Computed values

compound; method; remark; transition-state Rh–Cl bond length for the bond being broken [Å]; length of the forming Al-Cl bond in the transition state [Å]; ν_imag of the transition state (magnitude, slab frozen) [cm-1]; net charge on the adsorbate at the saddle point (Bader partitioning) [e]; ZPVE correction to the forward barrier height [eV]
bimolecular surface reaction of Al(CH3)2 and RhCl(CO)2 adsorbates to Al(CH3)2Cl and Rh(CO)2 adsorbates on the (211) face of rhodium; rev-vdW-DF2; further bonds break past the saddle; 3.11; 3.13; 63; 0.37; 0.00